First-principles data

At the r2SCAN+rVV10 level, the reaction Si(NCO)4 → Si(NCO)3* + NCO* at a full inhibitor layer of aniline (bound by aniline → C6H6N* + ½ H2; 5.4 per nm²) on clean (111) surface of copper (1.48 nm² cell) (remark: not checked against measurements; a surface atom is drawn up, over an unknown barrier; from a constrained structure, not a true saddle; its electronic state is in doubt) shows a saddle-point energy relative to the isolated reactants of 3.04 eV, an activation energy from the adsorbed state of 3.49 eV and a shift of the transition-state energy by the inhibitor, inhibited less uninhibited surface, each at its best site of 2.76 eV.
At the optB88-vdW//r2SCAN+rVV10 level, the reaction C8H17S* → C8H16 + SH* at a full inhibitor layer of 1-octanethiol (bound by OctSH → C8H17S* + ½ H2; 5.9 per nm²) on clean (110) surface of molybdenum (1.54 nm² cell) (remark: r2SCAN+rVV10 missed its lab check on layers' densities and losses) shows a reaction energy with products adsorbed of 1.49 eV, a ΔE$_{rxn}$ to the separated products of 2.59 eV and a product desorption energy of 1.09 eV.